According to PBEsol on HSE06 geometries, a complex of a N dopant on an O site and a F dopant on an O site in hexagonal lanthanum(III) oxide (space group No. 164) (charge -1, spin 1/2, on the O site with 6 La at a mean 2.73 Å and the O site with 4 La at a mean 2.39 Å, about Cs symmetry, nucleus: La with 1 N at 2.33 Å, 5 O at 2.35 to 2.89 Å and 1 F at 2.82 Å, 3.73 Å from the atom with the most spin, mean of 2 alike) (remark: this charge is never the stable one; the defect's images may have set the spin's place) has a spin-up minus spin-down electron count in the atom's Voronoi cell of 0.044 electrons.
At the HSE06 on r²SCAN geometries level, an extra Co atom in amorphous sp²-bonded BN (charge 0, mean over cells' lowest sites) (remark: not checked against measurements; the glass is a bond-switching model; the glass settled further in some cells; charge or spin leaves the guest in some cells; an electronic state is unsure) shows an insertion energy relative to an isolated Co atom of -2.13 eV.
At the r²SCAN+rVV10 level, BCl3 on Ge(100)(2×1) with a single SH and a single H on each dimer, the SH groups aligned on one side of the row (associative (non-dissociative) adsorption at 0.78 nm⁻²) shows a closest bonding distance of adsorbate B to surface S of 1.99 Å and a largest B-Cl bond length change, adsorbed minus free molecule of 0.116 Å.
At the rev-vdW-DF2 level, cyclo-CH2CH2CH2CH2CHCH adsorbed on Ir(100) shows a shortest interfacial C–Ir bond, adsorbate C to surface Ir of 2.16 Å, a shortest interfacial H–Ir bond, adsorbate H to surface Ir of 1.92 Å, a largest C-C bond length inside the adsorbate of 1.53 Å and an adsorbate C–H bond length of 1.17 Å.